In$_2$TeSe, sheet, +2% uniaxial strain in its plane, at right angles to a shortest lattice vector, other dimensions held / DFT (r2SCAN) / strain energy: 2.409 meV/atom / uniaxial stress as force per unit width (positive for tension): 0.997 N/m
Hf$_2$Sn$_2$S$_7$Se (Cm, monoclinic), +3% uniaxial strain along [001] / DFT (PBEsol) / strain energy: 3.531 meV/atom / σ (uniaxial, tension positive): 1.564 GPa
low quartz (SiO$_2$), +1.2% biaxial strain in the (0001) plane / DFT (r2SCAN) / strain energy: 0.585 meV/atom / mean in-plane stress (negative in compression): 1.012 GPa
strontium calcium oxide (Sr$_2$CaO$_3$) (P$\bar{3}$m1, trigonal), +1.2% biaxial strain in the (0001) plane / DFT (PBE) / strain energy: 2.516 meV/atom / mean in-plane stress (negative in compression): 2.175 GPa